Calculated properties

Calculations on the (11-20) surface of V2GaC (vanadium gallium carbide) (R-3m) (film thickness 5.8 Å) with DFT-PBEsol yield a work function φ of 4.0 eV.
Calculations on the Ag2Nb3Se6Te(010) surface (Amm2) (film thickness 15.2 Å) with DFT-PBEsol yield a work function φ of 4.3 eV.